Simulation summary

GGA-PBEsol run on tetragonal In₅CoLa (P4/mmm, tetragonal) finished: ΔHf = -0.3 eV atom⁻¹
N12 run on tetragonal Zn₃La₂Sr (P4/mmm, tetragonal) finished: ΔHf = -0.2 eV atom⁻¹
r2SCAN+rVV10 run on rhombohedral Cd₃SnS₂Se₂ (R3m, rhombohedral) finished: ΔHf = -0.7 eV atom⁻¹
r2SCAN+rVV10 run on orthorhombic LuAcTe₃ (Cmcm, orthorhombic) finished: ΔHf = -1.8 eV atom⁻¹
HSE run on tetragonal AlCuRh₂ (P4/mmm, tetragonal) (remark: doubtful: it includes the strain energy of another functional's geometry) finished: ΔHf = -0.7 eV atom⁻¹
GGA-PBEsol run on orthorhombic Y₃SeP₂ (Immm, orthorhombic) finished: ΔHf = -1.8 eV atom⁻¹
GGA-PBEsol run on tetragonal Cu₂PtNi₅Co₄ (I4/mmm, tetragonal) finished: ΔHf = 0.0 eV atom⁻¹
PET-OMat-S (machine-learned potential) run on tetragonal Cu₂Ta (I4/mmm, tetragonal) finished: ΔHf = 0.1 eV atom⁻¹
PET-MAD-S 1.6 (machine-learned potential) run on hexagonal NbZrHf₂N₄ (P-6m2, hexagonal) finished: ΔHf = -1.8 eV atom⁻¹
MACE-MPA-0 (machine-learned potential) run on cubic ScGd₃O (Pm-3m, cubic) (remark: not the ground state) finished: ΔHf = -1.2 eV atom⁻¹
DFT-LDA run on tetragonal Zn₅SeTe₄ (I-4, tetragonal) finished: ΔHf = -0.4 eV atom⁻¹
optB88-vdW run on rhombohedral GeSc₂S₄ (R3m, rhombohedral) finished: ΔHf = -1.7 eV atom⁻¹